First-principles data

compound	system	method	Si-O distance at the transition state (a bond that the reaction forms) [Å]	O-H distance at the transition state (a bond that the reaction forms) [Å]	scissile O–H bond length in the transition structure [Å]	scissile Si–O bond length in the transition structure [Å]	lower bound on the wavenumber of the unstable (imaginary) mode at the TS [cm⁻¹]
SiO2(101) surface in the α-cristobalite phase with a silanol number of 4.9 OH/nm² (single silanols)	etch step (*O)3SiCl + H2O(g) → (*O)2SiCl(OH) + *OH (H2O breaking the Si-O back bond), simulation cell of 1.63 nm²	r2SCAN+rVV10	1.75	1.31	1.14	2.02	829